DFT results

When a single Ru adatom on Zr-substituted Cu(100) (Zr in 1/4 of the top layer) is calculated with r²SCAN+rVV10 (remark: this method missed its lab check on metal adatoms; a lower site may have been missed; the adatom is metastable, as it's lower once it enters or rearranges the surface; probably depends on the cell's size; the added element's arrangement is assumed), the adsorption energy relative to the free atom (negative = bound) is -5.495 eV.